Compound & Symmetry & Theory & Result \\
\hline
BiPO$_{4}$ (bismuth orthophosphate) & I4$_{1}$/amd & r²SCAN & absorption edge at α = 10 μm⁻¹ 5.226 eV; reflectance (589 nm) 11.47 %; index of refraction at 589 nm 2.024; Im(ñ) at 589 nm 0.000; index of refraction at 193 nm 2.382; Im(ñ) at 193 nm 1.065 \\
Al$_{2}$P$_{4}$N$_{3}$As$_{3}$ & Amm2 & r2SCAN+D3(BJ) & mean atomic volume 17 Å^3/atom \\